Within r2SCAN-D4//ωB97X-D3(BJ), gaseous Rh(OH)Cl2 (remark: a ground state's spin is unsure) is found to have a triplet energy relative to the singlet state of -3.7 kJ mol⁻¹. Within ωB97M-V//ωB97X-D3(BJ), gaseous Ta(SiH3)(CO)4 is found to have a triplet energy relative to the singlet state of 28.2 kJ mol⁻¹. gaseous Ru(SiClF2)Cl3 was studied in ωB97M-V//ωB97X-D3(BJ), where its triplet energy relative to the singlet state equals 2.9 kJ mol⁻¹. Within ωB97M-V//ωB97X-D3(BJ), gaseous Mo(cyclo[NSiH2NHSiH2])(N(CH3)2)3 is found to have a triplet energy relative to the singlet state of 33.6 kJ mol⁻¹.